La2RhNiB2N2 in P-4m2 was studied in PBEsol+DMFT, where its largest lasting moment of a d shell in the paramagnet equals 0.006 μB, its largest instantaneous moment of a d shell equals 1.223 μB and its mass enhancement of the quasiparticles equals 1.068.
HfNb in P21/m was studied in PBEsol+DMFT, where its largest lasting moment of a d shell in the paramagnet equals 0.144 μB, its largest instantaneous moment of a d shell equals 1.755 μB and its mass enhancement of the quasiparticles equals 1.074.
NiAuIn in Imma was studied in PBEsol+DMFT, where its largest lasting moment of a d shell in the paramagnet equals 0.066 μB, its largest instantaneous moment of a d shell equals 0.976 μB and its mass enhancement of the quasiparticles equals 1.293.
Ir2RhAl3 in Cmmm was studied in PBEsol+DMFT, where its largest lasting moment of a d shell in the paramagnet equals 0.064 μB, its largest instantaneous moment of a d shell equals 1.118 μB and its mass enhancement of the quasiparticles equals 1.044.